DFT results

crystal & space group & system & method & net magnetic moment [μB per atom] \\
\hline
MnCl₂ & #12 & +2% uniaxial strain along [100] & r²SCAN+rVV10 & 0.00 \\
LiMnNi₄O₈ & #119 & - & r²SCAN & 0.57 \\